| Formula | Case | Method | Electron affinity (EA) [eV] |
|---|---|---|---|
| Rb2LiCrI6 | (10-10) film, about 14 Å thick (on the ordered crystal's own axes), with Br for the outermost I | HSE | 3.69 |